Calculations on Pb substituting for In in InAlPAs (space group Pmm2) (12.5% Pb) with PBEsol yield a lattice constant a of 4.075 Å, a lattice constant b of 4.111 Å, a lattice constant c of 5.806 Å, a mean distance from the doped site to its 4 nearest neighbours of 2.717 Å and a change in volume per atom of 1.353 %.